Crystal, Space group, Case, Theory, Remark, Isotropic hyperfine parameter a for ²⁷Al [MHz], b(²⁷Al) = (A∥ − A_iso)/2 [MHz]
theta-Al2O3, -, "silicon–silicon defect pair (Si_Al–Si_Al), charge +1, spin 1/2, on the Al site with 4 O at a mean 1.77 Å and the Al site with 4 O at a mean 1.77 Å, about Cs symmetry, nucleus: Al with 6 O at 1.86 to 2.06 Å, 3.43 Å from the atom with the most spin, mean of 2 alike", PBEsol on HSE06 geometries, this charge is never the stable one; the isotropic part lacks core polarization, 28.2, 1.40
wurtzite AlN, #186, "technetium at the aluminum position (Tc_Al), charge -2, spin 2, about Cs symmetry, nucleus: Al with 4 N at 1.81 to 1.92 Å, 3.27 Å from the atom with the most spin, mean of 2 alike", PBEsol on HSE06 geometries, the isotropic part lacks core polarization, 4.39, -0.43